Crystal; Case; Theory; Remark; Quadrupole coupling C_Q of ¹⁷O [MHz]; Field-gradient asymmetry η
a-InGaZnO4 (cooling rate 270 K/ps); O atom (bonded to 2 In and 2 Ga at 1.89 to 2.45 Å), undefected host, quenched structure no. 4; r2SCAN; "such values missed their lab check; a learned potential made the glass"; 5.21; 0.69